1. BaCdO<sub>2</sub> in P3<sub>1</sub>21: r2SCAN+D3(BJ) electron effective mass m* 0.42 m₀
2. Al2BiSbO8 in Cmmm: r2SCAN meta-GGA electron effective mass m* 0.25 m₀
3. Sb<sub>3</sub>O<sub>4</sub>Br in P4/mmm: HSE06 hybrid DFT electron effective mass m* 0.27 m₀
4. Ga<sub>4</sub>BSb<sub>5</sub> in Imm2: LAK (remark: doubtful) electron effective mass m* 0.07 m₀